First-principles data

ordered In0.5Al0.5As0.25Sb0.75 (R3m)
functional: GGA-PBEsol
V/N: 30.1 A^3/atom

Ca2Cu2Sn (Cmmm)
functional: LDA
remark: doubtful: it relaxed to a cell whose proportions differ from the given one's by over 8%
V/N: 21.0 A^3/atom

NiMo3Se8 (R-3)
functional: PBEsol+SOC
remark: doubtful
net magnetic moment μ: 0.32 μB per atom

Sr2LaTaSe6 (R-3)
functional: PET-OMat-S (machine-learned potential)
formation energy per atom: -1.47 eV/atom